Calculated properties

YNbRu2 intermetallic [Fm-3m] | r²SCAN | average Bader volume per Y atom 12.7 Å^3 | average Bader volume per Nb atom 15.0 Å^3 | average Bader volume per Ru atom 20.8 Å^3
Y2NiPt4Al3 intermetallic [P-4m2] | r²SCAN | average Bader volume per Y atom 15.2 Å^3 | average Bader volume per Ni atom 13.9 Å^3 | average Bader volume per Pt atom 28.2 Å^3 | average Bader volume per Al atom 6.7 Å^3
MnRu3Ga2 intermetallic [Cmmm] | r²SCAN | average Bader volume per Mn atom 9.9 Å^3 | average Bader volume per Ru atom 16.2 Å^3 | average Bader volume per Ga atom 11.0 Å^3
strontium copper antimonide (Sr6CuSb2) [P-62m] | r2SCAN+rVV10 | average Bader volume per Sr atom 24.8 Å^3 | average Bader volume per Cu atom 59.4 Å^3 | average Bader volume per Sb atom 58.3 Å^3
LaIrAsO [P4/nmm] | r²SCAN | average Bader volume per La atom 19.2 Å^3 | average Bader volume per Ir atom 20.1 Å^3 | average Bader volume per As atom 20.1 Å^3 | average Bader volume per O atom 13.2 Å^3
hafnium zirconium indium nitride (HfZr2InN) [P4/mmm] | r²SCAN | average Bader volume per Hf atom 17.4 Å^3 | average Bader volume per Zr atom 16.5 Å^3 | average Bader volume per In atom 28.3 Å^3 | average Bader volume per N atom 12.2 Å^3
C16H36N4NiO4P2S4 [P-1] | r2SCAN+rVV10 | average Bader volume per N atom 15.3 Å^3 | average Bader volume per H atom 6.8 Å^3 | average Bader volume per Ni atom 15.0 Å^3 | average Bader volume per C atom 8.6 Å^3 | average Bader volume per P atom 4.4 Å^3 | average Bader volume per O atom 14.5 Å^3
Ba2Sr2Sn15 intermetallic [R-3m] | r²SCAN | average Bader volume per Ba atom 30.5 Å^3 | average Bader volume per Sr atom 20.0 Å^3 | average Bader volume per Sn atom 32.7 Å^3
Y2Ni7Al12 [P-6] | r²SCAN | average Bader volume per Y atom 15.6 Å^3 | average Bader volume per Ni atom 24.6 Å^3 | average Bader volume per Al atom 8.8 Å^3
CoRh2Ga3 intermetallic [P4/mmm] | r²SCAN | average Bader volume per Co atom 12.2 Å^3 | average Bader volume per Rh atom 16.2 Å^3 | average Bader volume per Ga atom 11.1 Å^3
PtAgAu14 [Amm2] | r²SCAN | average Bader volume per Pt atom 17.9 Å^3 | average Bader volume per Ag atom 14.9 Å^3 | average Bader volume per Au atom 17.5 Å^3
Ca2Ni3Ga2 intermetallic [C2/m] | r²SCAN | average Bader volume per Ca atom 14.8 Å^3 | average Bader volume per Ni atom 19.0 Å^3 | average Bader volume per Ga atom 19.3 Å^3
Zr2FeRu [P4/mmm] | r²SCAN | average Bader volume per Zr atom 13.7 Å^3 | average Bader volume per Fe atom 17.9 Å^3 | average Bader volume per Ru atom 21.7 Å^3
BaSr4S5 [Immm] | r2SCAN+rVV10 | average Bader volume per Ba atom 26.1 Å^3 | average Bader volume per Sr atom 19.2 Å^3 | average Bader volume per S atom 36.1 Å^3
MnPt9In2 intermetallic [P4/mmm] | r²SCAN | average Bader volume per Mn atom 9.6 Å^3 | average Bader volume per Pt atom 17.1 Å^3 | average Bader volume per In atom 12.7 Å^3
C14H14Br2O2Se [P-1] | r2SCAN+rVV10 | average Bader volume per C atom 10.3 Å^3 | average Bader volume per H atom 6.4 Å^3 | average Bader volume per O atom 14.7 Å^3 | average Bader volume per Se atom 18.8 Å^3 | average Bader volume per Br atom 37.8 Å^3
Y3Ge2 [P4/mbm] | r²SCAN | average Bader volume per Y atom 19.9 Å^3 | average Bader volume per Ge atom 31.4 Å^3
ordered LaRhGe0.5Si0.5 [P4mm] | r²SCAN | average Bader volume per La atom 25.7 Å^3 | average Bader volume per Rh atom 18.2 Å^3 | average Bader volume per Ge atom 22.2 Å^3 | average Bader volume per Si atom 20.2 Å^3
AuGe5Te4 [Cm] | r2SCAN+rVV10 | average Bader volume per Au atom 26.4 Å^3 | average Bader volume per Ge atom 19.7 Å^3 | average Bader volume per Te atom 31.1 Å^3
EuZrP2 [R-3m] | r²SCAN | average Bader volume per Eu atom 18.5 Å^3 | average Bader volume per Zr atom 13.9 Å^3 | average Bader volume per P atom 27.2 Å^3
NH4CuPO4·H2O [Pmn21] | r2SCAN+U+rVV10 | average Bader volume per N atom 16.7 Å^3 | average Bader volume per H atom 2.2 Å^3 | average Bader volume per Cu atom 8.9 Å^3 | average Bader volume per P atom 2.8 Å^3 | average Bader volume per O atom 14.7 Å^3
YAu2Zn6 intermetallic [P4/mmm] | r²SCAN | average Bader volume per Y atom 15.5 Å^3 | average Bader volume per Au atom 25.4 Å^3 | average Bader volume per Zn atom 14.4 Å^3
LaI2Br [Cmcm] | r2SCAN+rVV10 | average Bader volume per La atom 22.1 Å^3 | average Bader volume per I atom 44.1 Å^3 | average Bader volume per Br atom 37.5 Å^3
C15H13ClN4O [P-1] | r2SCAN+rVV10 | average Bader volume per C atom 9.9 Å^3 | average Bader volume per H atom 6.2 Å^3 | average Bader volume per O atom 17.6 Å^3 | average Bader volume per N atom 13.1 Å^3 | average Bader volume per Cl atom 29.9 Å^3